an O vacancy with added 2 H near the interface of orthorhombic Hf0.5Zr0.5O2(100) on amorphous SiO2, 0.7 Å into the orthorhombic Hf0.5Zr0.5O2 from interface 1; TASK (remark: one site in one model; the same calculation in HSE06 missed its lab check); thermodynamic transition level (+2/0) with respect to the valence band maximum of orthorhombic Hf0.5Zr0.5O2: 3.77 eV